DFT results

Task: estimate the PET-OMat-S (machine-learned potential) result for zinc-blende tantalum(IV) carbide.
Answer: bulk modulus K 220 GPa
As measured, TaC (rock salt, Fm-3m) has a bulk modulus of 283 GPa (single crystal, from measured single-crystal elastic constants).

Task: estimate the r2SCAN result for MgZn5O6 (space group Cm).
Answer: calculated Eg (direct) 1.600 eV

Q: What does PBE+D3(BJ) give for TaHf2NbGe4 (space group Pmmm) (+2.4% biaxial strain in the (001) plane)?
A: The cell volume per atom is 17.8 Å³ per atom.

Q: What does PBEsol give for CuMn2BiSe4 (space group Cm) (-2% uniaxial strain along [010])?
A: The largest on-site spin moment is 3.857 μB, the E(ε) − E(0) is 1.312 meV atom⁻¹ and the longitudinal stress in uniaxial tension (+) or compression (−) is -0.853 GPa.

Task: estimate the SCAN result for Ti3VO8 (space group C2/m).
Answer: calculated bandgap energy 0.30 eV

Task: estimate the AM05 result for InBSb2 (space group R3m) (at 4.5 GPa).
Answer: cell volume per atom 23.6 Å³ per atom

Task: estimate the r2SCAN+D3(BJ) result for SrCa2F6 (space group I4/mmm) (+1% biaxial strain in the (001) plane).
Answer: lowest q = 0 optical phonon frequency ν_opt (minus sign if imaginary) 103.5 cm⁻¹, one-third of the trace of the high-frequency dielectric tensor 2.181, direction-averaged n(0) 1.477 and optical anisotropy Δn (ne − no) -0.003

Task: estimate the PET-OMAD-S (machine-learned potential) result for ordered NiSi0.25Ge0.75 (space group Pm).
Answer: cell volume per atom 12.8 Å³ per atom

Task: estimate the PBE+U result for PbMnSiO4 (space group Pnma).
Answer: largest on-site spin moment 4.630 μB

Q: What does PBE give for HoCoSn (space group Pnma)?
A: The cell volume per atom is 20.2 Å³ per atom.

Task: estimate the PBE+D3(BJ) result for Hf2S3Se (space group P3m1) (+3% biaxial strain in the (0001) plane, other dimensions held).
Answer: directionally averaged hole effective mass (harmonic mean) 0.387 m₀, E(ε) − E(0) 17.81 meV atom⁻¹ and mean biaxial stress (tension positive) 4.408 GPa

Task: estimate the PBE result for Ta2O5 (space group Cmmm) (+1.5% biaxial strain in the (001) plane) (remark: doubtful).
Answer: lowest q = 0 optical phonon frequency ν_opt (minus sign if imaginary) -55.50 cm⁻¹